Computed values

Within transition-state theory on r2SCAN-D4//PBE0-D3(BJ), the gas-phase reaction SbH2(NHtBu) → SbH2(NH2) + Me2C=CH2 (remark: not checked against measurements) is found to have a log10 of the high-pressure rate constant in s⁻¹ (200 °C) of -14.0, a log10 of the high-pressure rate constant in s⁻¹ (300 °C) of -9.2 and a log10 of the high-pressure rate constant in s⁻¹ (400 °C) of -5.8.
Within HSE06 on r2SCAN geometries, an O atom (bonded to 2 In and 1 Ga at 1.90 to 2.18 Å) in InGaZnO₄ (amorphous, low density, 5.53 g/cm³) (defect-free, quenched sample 6) (remark: such values missed their lab check; a learned potential made the glass) is found to have a quadrupole coupling C_Q of ¹⁷O of 5.87 MHz.
Within r2SCAN+rVV10, the etch step Br2(g) → 2 Br (each on 1 Si) (Br2 breaking its Br-Br bond) on buckled-dimer p(2×2) phase of the pristine Si(100) surface (1.18 nm² cell) is found to have a zero-point correction to the reaction energy (from the separated reactants to the product) of 0.05 eV.
Within TASK on r2SCAN geometries, SnO2 (P42/mnm) with F on 1.04% of the O sites (5.7×10²⁰ cm⁻³) (periodic array of neutral dopants, at the undoped r2SCAN lattice, no spin-orbit coupling) (remark: not checked against measurements) is found to have a Fermi level above the conduction band edge (undoped host with as many electrons in rigid bands) of 0.827 eV and a density of states at the Fermi level (undoped host with as many electrons in rigid bands) of 1.2e+21 per eV per cm³.
Within ωB97M-V//ωB97X-D3(BJ), gaseous MoCl2Br3⁺ (cation of: tribromodichloromolybdenum) (remark: a ground state's spin is unsure) is found to have a ground-state spin multiplicity of 1.
Within hybrid DFT (HSE06), an O vacancy near the interface of amorphous Al2O3 on amorphous InGa3Zn2O8 (3.1 Å into the amorphous Al2O3 from interface 2, at a site bonded to 3 Al, Fermi level at the VBM of amorphous InGa3Zn2O8, against O2 molecules) (remark: one site in one model; a lower structure may be missing; not checked against measurements) is found to have a formation energy (charge +2) of -2.29 eV.
Within DFT (r2SCAN), substitutional V on the Al site at the (111) intrinsic stacking fault in aluminum (Al) (Fm-3m) is found to have a distance from V to its nearest atom (on the site nearest the fault plane) of 2.773 Å, a distance from V to its nearest atom (far from the fault) of 2.778 Å and a relaxation volume (far from the fault) of -3.1 Å³.
[Cr(H₂O)₆]³⁺(aq) + C₂H₃N₃(aq) ⇌ [Cr(C₂H₃N₃)(H₂O)₅]³⁺(aq) + H₂O (ligand, in any protonation state: 1,2,4-triazole) was studied in PBE0-D3(BJ)/SMD//B3LYP-D4 with no outer waters (remark: the same calculation in ωB97M-V/SMD missed its lab check; the method's mean absolute error on like measurements is 8.8 log units), where its log10 of the binding constant at 25 °C equals 3.9.